Simulation summary

| formula | space group | functional | remark | ΔE_mix vs. C2/m InGa₂P₃ and C2/m InAl₂P₃ [meV/atom] |
|---|---|---|---|---|
| monoclinic Ga₃AlIn₂P₆ | Cm, no. 8 | DFT-HSE06 | doubtful: it includes the strain energy of another functional's geometry | -1.382 |